Benchmark for Heusler MnRh2Al

### Lattice constant a
| source | value | notes |
|---|---|---|
| expt. | 6.022 Å | L2_1 Heusler |
| r2SCAN meta-GGA | 6.009 Å | calculated |
| DFT (PBEsol) | 5.958 Å | calculated |